Ta [Im-3m, No. 229], free-standing 0.49 nm diameter [111] nanowire, 3 atoms in one repeat length / r²SCAN (remark: not checked against measurements; magnetic here, unlike the bulk, perhaps spuriously) / E − E_bulk per atom at 0 K: 2.715 eV per atom / energy relative to bulk, normalised to the nominal surface area (T = 0 K): 2.95 J/m^2